* Na2MnGeO4 (Pc), neutral Mn vacancy: r²SCAN+U change in net magnetic moment per vacancy 3 μB
* Ti4SnO10 (Cmmm): r2SCAN magnetization M 0.00 μ_B/atom
* Pb4Sb2Te2S5 (R-3m): HSE06 calculated minimum direct band gap 0.63 eV
* CuPS$_{3}$(101) (P4$_{2}$/mnm, No. 136): r2SCAN (remark: on (101), next to P and S) r²SCAN barrier height E$_{b}$ for dissociative chemisorption of gaseous H$_{2}$ 1.482 eV, r2SCAN dissociative adsorption energy of H$_{2}$ (adjacent fragments) -0.04 eV, r2SCAN transition-state energy for H$_{2}$ dissociation 1.48 eV
* InGa$_{2}$AlO$_{6}$ (C2/c, No. 15): G₀W₀@r²SCAN (with r²SCAN's spin-orbit coupling added) calculated min. direct gap (G0W0, incl. SOC) 4.66 eV, calculated ΔE$_{g}$ (direct minus fundamental, SOC-corrected G0W0) 0.05 eV
* chalcopyrite AgAlSe2 (I-42d): G₀W₀@r²SCAN (with r²SCAN's spin-orbit coupling added) calculated min. direct gap (G0W0, incl. SOC) 2.57 eV, calculated ΔE$_{g}$ (direct minus fundamental, SOC-corrected G0W0) 0.00 eV
* MgHgSi$_{2}$P$_{4}$(101) (I$\bar{4}$, No. 82): r2SCAN surface energy 0.85 J m⁻²
* AgRhS$_{2}$ (P2$_{1}$/m, No. 11), neutral V$_\text{S}$, sulfur chemical potential at its upper limit: r2SCAN E$_{form}$ 2.23 eV
* Y$_{4}$TiN$_{4}$ (R$\bar{3}$m, No. 166): HSE06 calculated band gap 0.00 eV
* NaInS2 (R-3m): HSE06 calculated band gap 2.83 eV; vs experimental value: band gap = 2.3 eV
* L12 Ni$_{3}$Ge (Pm$\bar{3}$m, No. 221): r2SCAN ρ$_{calc}$ 9.38 g cm⁻³, decomposition energy ΔE$_{d}$ (compound minus competing phases) -38 meV/atom, cohesive energy 4.69 eV per atom, electronic density of states at the Fermi level N(E$_{F}$) 0.53 per eV per atom
* Ca2ZnIrO6 (No. 14), neutral vacant O site (Va_O), in the oxygen-rich limit: r2SCAN E$_{form}$ 3.05 eV
* Lu17MnAl6O36 (P1): r2SCAN volume per atom 12.2 Å³ per atom
* TaPdPt$_{2}$ (Pmmn, No. 59): r²SCAN+rVV10 volume per atom 15.3 Å³ per atom
* Sr$_{2}$CuGeSi$_{2}$(012) (Fmmm, No. 69): r2SCAN work function φ 3.40 eV
* Hf$_{2}$(CN$_{2}$)N$_{2}$ (P$\bar{3}$m1, No. 164), In$_\text{Hf}$: the study of a defect in DD-RSH-CAM (with r²SCAN's lattice and size correction) depth of the defect donor level below the conduction band edge (DD-RSH-CAM functional) 3.18 eV, acceptor charge transition level (CTL) of the defect above E$_{V}$ in DD-RSH-CAM 1.14 eV, depth of the deepest CTL from the closest band edge (DD-RSH-CAM functional) 1.14 eV
* BaSr$_{7}$Al$_{12}$O$_{24}$Se$_{2}$ (R3m, No. 160): HSE06 formation enthalpy -3.10 eV per atom
* InSiS$_{3}$ (P$\bar{3}$1m, No. 162): r²SCAN+rVV10 ρ$_{calc}$ 3.63 g cm⁻³, decomposition energy ΔE$_{d}$ (compound minus competing phases) -1 meV/atom, cohesive energy 4.07 eV per atom
* Co(H$_{2}$PO$_{2}$)Cl·H$_{2}$O (Pbca, No. 61): r2SCAN formation enthalpy -1.10 eV per atom
* Ba3Sn2O7 (I4/mmm): HSE06 calculated band gap 3.53 eV
* CaSc$_{2}$S$_{4}$ (Pnma, No. 62), neutral V$_\text{S}$: r2SCAN change in net magnetic moment per vacancy 0.00 μB
* Ta$_{4}$BeB$_{3}$(001) (Amm2, No. 38), slab: large: the study of adsorption in BEEF-vdW (on RPBE's structures) standard deviation of the oxygen adsorption energy over the BEEF-vdW ensemble 0.18 eV
* TbGeBi (Cmcm), (010) surface: r²SCAN+rVV10 surface energy 0.62 J m⁻²
* MgPd$_{7}$As$_{2}$ (I4/mmm, No. 139): r2SCAN formation enthalpy -0.47 eV per atom